hydroxylated monoclinic ZrO2(-111), with 4.5 bridging OH per nm², surface Zr atom (bonded to 6 O, and to C of the adsorbate; 1.8 Å below the adsorbate-free surface's top heavy atom) beside intact adsorbed AlEt3, coverage 0.75 per nm² | r2SCAN ΔSCF on r2SCAN+rVV10 geometries (remark: its lab check passed, but had no case like this; a bond of the surface opens; less sure for a transition metal in a compound) | initial-state part of the Zr 3d5/2 shift (relative to the substrate's own line) 0.05 eV